Computed values

When MgAg5 (space group R32) is calculated with DFT (r2SCAN), the absorptive part of the interband relative permittivity at 0.5 eV is 34, the absorptive part of the interband relative permittivity at 0.75 eV is 14, the absorptive part of the interband relative permittivity at 1 eV is 17, the absorptive part of the interband relative permittivity at 1.25 eV is 20, the absorptive part of the interband relative permittivity at 1.5 eV is 13 and the absorptive part of the interband relative permittivity at 2 eV is 3.6.